First-principles data

Task: estimate the r2SCAN result for CsGe2NaO5 (P2_1/c).
Answer: self-trapping energy E_ST of a hole 1.11 eV and self-trapped hole (STH) level above E_v 2.41 eV

Q: What does HSE06 give for Cs12Ag5Bi6CuBr36 (C2/m)?
A: The mass density is 4.71 g/cm³.

Q: What does r2SCAN give for MgSe2Zn (P-4m2)?
A: The atomic volume is 24.4 Å^3/atom.

Q: What does r²SCAN0 give for CsAg7Bi8F32 (Cm)?
A: The theoretical electronic band gap is 5.50 eV.